First-principles data

ordered Sn0.2Ge0.8Te (No. 8), (010) facet, film thickness 6.3 Å
functional: PBEsol
remark: doubtful: the cell's symmetry or starting geometry may have kept it from a lower structure
surface energy per unit area: 0.45 J/m²

ordered NbAs0.5P0.5 (No. 44), (010) facet, film thickness 10.1 Å
functional: PBE
remark: doubtful: it includes the strain energy of another functional's geometry
surface energy per unit area: 2.44 J/m²

karrooite (MgTi2O5) (Cmcm), (001) surface, 10.0 Å film
functional: WC
remark: doubtful: it includes the strain energy of another functional's geometry
surface energy per unit area: 1.36 J/m²

TiReSi (No. 189), (10-10) facet, film thickness 7.9 Å
functional: SevenNet-0 (machine-learned potential)
surface energy per unit area: 1.96 J/m²

brookite titanium dioxide (No. 61), (010) facet, film thickness 4.6 Å
functional: PBEsol
surface energy per unit area: 0.80 J/m²
measured: TiO2 (brookite, Pbca): mean surface energy = 1 J/m² (calorimetry)

BeZrB (No. 187), (11-20) facet, film thickness 8.5 Å
functional: r²SCAN
surface energy per unit area: 2.99 J/m²

HfTiSi2C4 (No. 156), (11-20) facet, film thickness 8.1 Å
functional: MACE-MPA-0+D3(BJ) (machine-learned potential)
surface energy per unit area: 1.64 J/m²

dhcp K (P63/mmc), (10-10) surface, 4.1 Å film
functional: PET-OMAD-S (machine-learned potential)
surface energy per unit area: 0.10 J/m²
measured: K (bcc, Im-3m): mean surface energy = 0.149 J/m²

FeB-type TiSi (Pnma), (001) surface, 7.4 Å film
functional: WC
remark: doubtful: it includes the strain energy of another functional's geometry
surface energy per unit area: 2.76 J/m²

ordered Ta0.5Nb0.5C (No. 187), (11-20) facet, film thickness 5.5 Å
functional: LDA
surface energy per unit area: 2.49 J/m²

ordered RbBr0.5I0.5 (No. 123), (110) facet, film thickness 14.2 Å
functional: PBE+D4
remark: doubtful: it includes the strain energy of another functional's geometry
surface energy per unit area: 0.12 J/m²

Sb3In2 (P-3m1), (10-11) surface, 14.3 Å film
functional: PBE
surface energy per unit area: 0.21 J/m²

Pt2AuAg (C2/m), (010) surface, 7.0 Å film
functional: WC
remark: doubtful: it includes the strain energy of another functional's geometry
surface energy per unit area: 2.01 J/m²

FeNiGeSi (No. 4), (100) facet, film thickness 4.5 Å
functional: PBE+rVV10L
remark: doubtful: it includes the strain energy of another functional's geometry
surface energy per unit area: 1.49 J/m²

In3Ga2As3Sb2 (No. 160), (11-20) facet, film thickness 8.8 Å
functional: SCAN
remark: doubtful: it includes the strain energy of another functional's geometry
surface energy per unit area: 0.48 J/m²

tetragonal WSi2 (I4/mmm), (110) surface, 11.4 Å film
functional: MACE-MPA-0 (machine-learned potential)
surface energy per unit area: 2.00 J/m²

wurtzite zinc oxide (No. 186), (10-10) facet, film thickness 11.2 Å
functional: PBEsol
surface energy per unit area: 1.00 J/m²

zinc-blende HfC (F-43m), (110) surface, 14.3 Å film
functional: MACE-MPA-0+D3(BJ) (machine-learned potential)
surface energy per unit area: 2.28 J/m²
measured: HfC (phase not stated): mean surface energy = 1.825 J/m² (1773 K, multiphase equilibrium)

CoNiSi4 (No. 123), (101) facet, film thickness 6.2 Å
functional: LDA
surface energy per unit area: 1.60 J/m²

ScZn2Te3H (No. 187), (11-20) facet, film thickness 3.9 Å
functional: r²SCAN
remark: doubtful: it includes the strain energy of another functional's geometry
surface energy per unit area: -0.01 J/m²

ordered Ta0.5Nb0.5P (No. 44), (100) facet, film thickness 5.0 Å
functional: PBEsol
surface energy per unit area: 3.04 J/m²

NiFe (No. 66), (001) facet, film thickness 8.7 Å
functional: CHGNet 0.3.0 (machine-learned potential)
surface energy per unit area: 1.57 J/m²

CoCuAl2 (Pmn21), (100) surface, 6.2 Å film
functional: PBE
remark: doubtful: it includes the strain energy of another functional's geometry
surface energy per unit area: 1.36 J/m²

TiMoC (No. 156), (11-20) facet, film thickness 7.5 Å
functional: RPBE
remark: doubtful: it includes the strain energy of another functional's geometry
surface energy per unit area: 2.89 J/m²

In4GaAs2Sb3 (No. 8), (010) facet, film thickness 6.7 Å
functional: r²SCAN+D3(BJ)-ATM
remark: doubtful: it includes the strain energy of another functional's geometry
surface energy per unit area: 0.58 J/m²

wurtzite gallium phosphide, (11-20) facet, film thickness 7.8 Å
functional: PBEsol+D3(BJ)
remark: doubtful: it includes the strain energy of another functional's geometry
surface energy per unit area: 1.06 J/m²
measured: GaP (zinc-blende, F-43m): surface energy = 1.9 J/m² ((110) face)

In3P2Sb (No. 44), (010) facet, film thickness 19.3 Å
functional: r²SCAN
surface energy per unit area: 0.70 J/m²

Bi2O2Se (I4/mmm), (101) surface, 3.7 Å film
functional: PBE
surface energy per unit area: 0.29 J/m²

HfMoSi (No. 62), (010) facet, film thickness 5.2 Å
functional: PBEsol
surface energy per unit area: 2.89 J/m²

zincblende aluminum nitride, (110) facet, film thickness 10.8 Å
functional: PBE
remark: doubtful: it includes the strain energy of another functional's geometry
surface energy per unit area: 2.29 J/m²

Zn2SeTe (R3m), (11-20) surface, 8.4 Å film
functional: PBE
surface energy per unit area: 0.22 J/m²

nisbite (nickel diantimonide), (010) facet, film thickness 6.4 Å
functional: PBE
surface energy per unit area: 0.84 J/m²